SnS(100) grown on hexagonal CdS(10-10) by r2SCAN+rVV10 with HSE06 band edges => valence band offset Ev(SnS) − Ev(CdS) 1.08 eV, conduction band offset Ec(SnS) − Ec(CdS) 0.113 eV [measured: the interface of SnS with CdS: valence band offset 1.34 eV (SnS's edge is the higher, film, electrodeposited SnS on chemical bath CdS, XPS), conduction band offset 0.49 eV (SnS's edge is the higher, film, chemical bath SnS; from valence offset and gaps, XPS)]
InGaO3(0001) grown on SrP(10-10) by r2SCAN+rVV10 with HSE06 band edges => valence band offset Ev(InGaO3) − Ev(SrP) -3.64 eV, conduction band offset Ec(InGaO3) − Ec(SrP) -1.48 eV